intermetallic MgSn$_3$ in No. 139
functional: DFT-LDA
mean density of states in a window of roughly ±0.4 eV centred on E$_F$: 0.482 states/eV per atom

Nb5W3 in Cmmm
functional: HSE
mean density of states in a window of roughly ±0.4 eV centred on E$_F$: 0.775 states/eV per atom
maximum zone-centre vibrational frequency of the computational cell: 262.9 cm^-1

intermetallic MgAg$_3$ZnGa in No. 11
functional: r²SCAN+D3(BJ)-ATM
mean density of states in a window of roughly ±0.4 eV centred on E$_F$: 0.241 states/eV per atom

Co3Sn7 in Im-3m, neutral Co vacancy, 40-atom cell
functional: AM05
mean density of states in a window of roughly ±0.4 eV centred on E$_F$: 0.522 states/eV per atom

tungsten vanadium molybdenum selenide WV$_2$MoSe$_8$ in No. 8
functional: v2-sregTM
mean density of states in a window of roughly ±0.4 eV centred on E$_F$: 0.417 states/eV per atom

silver aluminum telluride Ag$_2$AlTe$_3$ in No. 9, substitutional antimony on the tellurium site (site 3 of 3), 1-in-18 replacement
functional: HSE
remark: doubtful: the cells may differ in a second way, such as a distortion that only some of them made, so their differences needn't come from the stated change
mean density of states in a window of roughly ±0.4 eV centred on E$_F$: 0.241 states/eV per atom

intermetallic LaAg$_8$Zn$_4$ in No. 12
functional: HSE
mean density of states in a window of roughly ±0.4 eV centred on E$_F$: 0.351 states/eV per atom

ruthenium palladium germanide RuPd$_3$Ge$_4$ in No. 6
functional: revTPSS
mean density of states in a window of roughly ±0.4 eV centred on E$_F$: 0.337 states/eV per atom

intermetallic Ba$_2$Pd$_3$AgIn$_4$ in No. 21, neutral palladium vacancy (4-fold site), 30-atom simulation cell
functional: HSE
mean density of states in a window of roughly ±0.4 eV centred on E$_F$: 0.516 states/eV per atom

intermetallic PdIn in No. 221
functional: AM05
mean density of states in a window of roughly ±0.4 eV centred on E$_F$: 0.341 states/eV per atom

C$_2$InSeZr$_4$ in No. 187, substitutional tin on the zirconium site (site 2 of 2), 1-in-16 replacement
functional: GGA-PBEsol
mean density of states in a window of roughly ±0.4 eV centred on E$_F$: 0.303 states/eV per atom

intermetallic Sr$_2$MgIn$_7$ in No. 115, substitutional zinc on the indium site (site 2 of 5), 1-in-28 replacement
functional: HSE
mean density of states in a window of roughly ±0.4 eV centred on E$_F$: 0.246 states/eV per atom

intermetallic Au$_{13}$Cu$_3$ in No. 38, substitutional mercury on the gold site (site 4 of 7), 1-in-26 replacement
functional: r²SCAN+SOC
mean density of states in a window of roughly ±0.4 eV centred on E$_F$: 0.278 states/eV per atom

platinum boride Pt$_2$B in No. 194, substitutional nickel on the platinum site, 1-in-16 replacement
functional: GGA-PBEsol
mean density of states in a window of roughly ±0.4 eV centred on E$_F$: 0.500 states/eV per atom

tantalum tungsten molybdenum carbide TaWMo$_2$C$_4$ in No. 156, substitutional nitrogen on the carbon site (next to 3 Ta and 3 W), 1-in-16 replacement
functional: GGA-PBEsol
mean density of states in a window of roughly ±0.4 eV centred on E$_F$: 0.306 states/eV per atom

intermetallic HfPd$_3$Ga$_2$ in No. 164, substitutional copper on the palladium site (next to 7 Ga, 1 Hf and 6 Pd), 1-in-18 replacement
functional: GGA-PBEsol
mean density of states in a window of roughly ±0.4 eV centred on E$_F$: 0.453 states/eV per atom

Ti5Al11 in Pmm2, Zn substituting for Al (site 2 of 11), 4.55% Zn
functional: r²SCAN
mean density of states in a window of roughly ±0.4 eV centred on E$_F$: 0.659 states/eV per atom

titanium niobium carbide Ti$_4$NbC$_4$ in No. 87, substitutional nitrogen on the carbon site, 1-in-16 replacement
functional: HSE
mean density of states in a window of roughly ±0.4 eV centred on E$_F$: 0.288 states/eV per atom

intermetallic AgAuIn$_4$ in No. 97
functional: SG4
remark: doubtful
mean density of states in a window of roughly ±0.4 eV centred on E$_F$: 0.339 states/eV per atom

intermetallic Nb$_6$Zn$_7$ in No. 166, substitutional indium on the zinc site (6-fold site), 1-in-28 replacement
functional: HSE
mean density of states in a window of roughly ±0.4 eV centred on E$_F$: 0.415 states/eV per atom

vanadium silver gallium carbide V$_4$AgGaC$_2$ in No. 187, substitutional nitrogen on the carbon site, 1-in-8 replacement
functional: DFT-LDA
mean density of states in a window of roughly ±0.4 eV centred on E$_F$: 0.610 states/eV per atom

intermetallic HfZr$_{12}$Zn$_3$ in No. 123, neutral zirconium vacancy (site 2 of 5), 32-atom simulation cell
functional: r²SCAN
mean density of states in a window of roughly ±0.4 eV centred on E$_F$: 0.986 states/eV per atom

NOV$_{16}$ in No. 65
functional: LDA+U
mean density of states in a window of roughly ±0.4 eV centred on E$_F$: 0.999 states/eV per atom

SnSi3C in Imm2, Ga substituting for C (next to 4 Sn), 1 in 10
functional: HISS
mean density of states in a window of roughly ±0.4 eV centred on E$_F$: 0.050 states/eV per atom